## wurtzite gallium mononitride, complex formed by nitrogen-site oxygen and a hydrogen interstitial defect (O_N–H_i), total magnetic moment 0 μB for q = +2 and 1 μB for q = +1, metastable configuration at q = +2
DD-r²SCAN results
remark: one charge is never the lowest (negative U); the pair isn't bound at some charges; such barriers missed their lab check, and real ones can be far lower
classical capture barrier from the configuration-coordinate curves (hole capture at charge +1): 1.40 eV

## Rh substituting for one Al atom in the top layer of Al/Sc-terminated Al3Sc(111), Rh moves off-site on relaxation
BEEF-vdW on rescaled rev-vdW-DF2 geometries results
remark: the same calculation in rev-vdW-DF2 missed its lab check on pure metals
substitution energy (Rh taken from solid Rh, Al returned to solid Al): -0.59 eV
segregation energy (from the like site 4.9 Å deep, negative if this site is favored): 0.34 eV

## wurtzite ZnO (space group P63mc), Ag on Zn's site next to Al on Zn's site, charge 0, C1 symmetry
RPBE at r²SCAN's lattice results
mean distance from Al to 4 O neighbours (for the defect's Al): 1.781 Å

## Si (elemental silicon) (space group Fd-3m), Ru dopant on the Si lattice site at the Shockley partial with 90° between its line and Burgers vector, Burgers vector 1/6⟨112⟩, line along ⟨110⟩, glide plane (111), core structure: glide set, with the double-period reconstruction, one defect per 15.4 Å of line
r²SCAN results
remark: this method missed its lab check
binding energy to the dislocation (positive if they attract, Fermi level at mid-gap, charge -1 at the core and 0 in the bulk): 0.25 eV
binding energy to the dislocation (positive if they attract, charge 0): 0.21 eV

## the second transition state in the aqueous cleavage of the Si-C bond of Si(OH)F2-CH3 (a cluster model of a low-k organosilicate) by OH⁻ with N(CH3)4⁺, 3 further explicit waters, etchant at 1 mol/L, its parts already together, associative path; at this point: Si-C breaks and H transfer
B3LYP-D4/C-PCM results
Si-C distance (bond to the leaving group): 2.435 Å
magnitude of the imaginary frequency: 1403 cm-1

## w-aluminium nitride, complex formed by aluminum-site lithium and aluminum-site silicon (Li_Al–Si_Al), charge -1, atom: N with 1 Si at 1.70 Å, 2 Al at 1.86 to 1.87 Å and 1 Li at 2.10 Å, 1.7 Å from the defect
PBEsol ΔSCF on r²SCAN geometries results
remark: such values missed their lab check
core-level N 1s binding-energy shift (relative to the perfect crystal): -0.70 eV

## F loss from SiH2F* to give SiH2* and F* on the Si-terminated (210) facet of HfSi (axis convention b < c < a)
harmonic transition-state theory on r²SCAN+rVV10//rev-vdW-DF2 results
remark: the same calculation in rev-vdW-DF2 missed its lab check on barriers
log10 of the forward rate constant in s⁻¹ (200 °C): 8.7
log10 of the forward rate constant in s⁻¹ (300 °C): 9.5
log10 of the forward rate constant in s⁻¹ (400 °C): 10.0
log10 of the backward rate constant in s⁻¹ (300 °C, per site at unit coverages): 6.1

## WCl5(pyridine) → WCl5 + pyridine, isolated molecules, py: pyridine
ωB97M-V//ωB97X-D3(BJ) results
remark: not checked against measurements
bond dissociation energy at 0 K: 1.31 eV